Calculated properties

compound; theory; remark; result
cubic ZnS(110) covered by CrB(111); r2SCAN+rVV10 with HSE06 band edges; this method failed a lab check: a barrier's change between two metals on one substrate; "Schottky barrier height for electrons 0.949 eV; Schottky barrier height for holes 2.45 eV"
GaN/amorphous Ge0.2Si0.8O2 interface; r2SCAN with hybrid band edges; "a learned potential made the glass; this method failed a lab check: barrier for electrons"; conduction band discontinuity (Ge0.2Si0.8O2 relative to GaN) 3.10 eV
c-BN(110) covered by TiSi(001); r2SCAN+rVV10 with HSE06 band edges; this method failed a lab check: a barrier's change between two metals on one substrate; "Schottky barrier height for electrons 2.97 eV; Schottky barrier height for holes 2.82 eV"
BaSnF6(10-10) covered by LaBi(100); r2SCAN+rVV10 with HSE06 band edges; this method failed a lab check: a barrier's change between two metals on one substrate; "Schottky barrier height for electrons 1.39 eV; Schottky barrier height for holes 6.36 eV"